First-principles data

## loss of one F atom from adsorbed CF3C(O)CC(O)CF2O to the Cu(111) surface, leaving CF3C(O)CC(O)CFO* and F*
RPBE//rev-vdW-DF2 results
remark: not checked against measurements
reaction energy (each species adsorbed separately): -0.57 eV

## non-crystalline Al2O3 with 7.2 surface OH groups per square nanometer, MoO2Br2 adsorbed on a full inhibitor layer of aniline (bound by aniline + OH* → C6H6N* + H2O; 4.5 per nm²), less one molecule per cell,, cell footprint 1.11 nm², gas pressure set to 10 Pa
transition-state theory on HSE06-D3(BJ)//r2SCAN+rVV10 results
remark: not checked against measurements; one patch of a glass that a learned potential made; the slab has a lower form; with estimated vibrations
log10 of the equilibrium fractional coverage by the intact molecule, ignoring reactions (400 °C): -7.1

## gas-phase dissociative electron attachment e⁻ + AsH2Ph → AsHPh⁻ + H
CCSD(T)//ωB97X-D3(BJ) results
remark: not checked against measurements
thermochemical threshold energy at 0 K: 1.51 eV

## the gas-phase dissociative ionization e⁻ + S(OH)(OiPr) → S(OiPr)⁺ + OH + 2 e⁻
PBE0-D3(BJ)//ωB97X-D3(BJ) results
remark: not checked against measurements
thermochemical threshold energy at 0 K: 11.38 eV

## amorphous Ta2O5 with 4.7 OH per nm², full inhibitor layer of pyridine (bound by pyridine → pyridine*), 1.27 nm² cell, 1.6 molecules per nm²
transition-state theory on r2SCAN+rVV10 results
remark: this method missed its lab check on layers' densities and losses; one more molecule would fit; one patch of a glass that a learned potential made; the slab has a lower form
log10 of the rate constant of molecular desorption in s⁻¹ (150 °C): 3.0
log10 of the rate constant of molecular desorption in s⁻¹ (250 °C): 5.7
log10 of the rate constant of molecular desorption in s⁻¹ (350 °C): 7.5
log10 of the rate constant of molecular desorption in s⁻¹ (450 °C): 8.8

## 4H-silicon carbide, vacancy-F pair (Vac_Si–F_i), 4H polytype, charge -1, spin 1, on the hexagonal site of Si, about Cs symmetry, nucleus: Si with 4 C at 1.81 to 1.90 Å, 1.81 Å from the atom with the most spin, mean of 2 alike
HSE06 hybrid DFT results
remark: the isotropic part lacks core polarization
isotropic ²⁹Si hyperfine coupling a: 13.5 MHz
axial ²⁹Si hyperfine coupling b (A∥ = a + 2b): 0.23 MHz

## amorphous indium gallium zinc oxide with an atomic ratio of In:Ga:Zn = 1:1:2, Zn atom (bonded to 4 O; to 5 O without the defect; 2.50 Å from the defect) at an O vacancy (charge +2; the missing O was bonded to 2 Ga and 1 Zn; nearest metals Zn at 1.9 Å, Ga at 2.2 Å, Zn at 2.5 Å, Zn at 2.6 Å and Ga at 2.9 Å)
r2SCAN meta-GGA results
remark: such values missed their lab check; a learned potential made the glass; includes a lasting rearrangement of the glass
quadrupole coupling C_Q of ⁶⁷Zn: 35.4 MHz
field-gradient asymmetry η: 0.35

## adlayer of RuCp on Ru(0001), lateral cell area: 1.59 nm²
optB88-vdW//rev-vdW-DF2 results
remark: not checked against measurements; a forced packing, past saturation
mean formation energy per adsorbate (5.0 per nm², against Ru(s), CH4(g) and H2(g)): 5.72 eV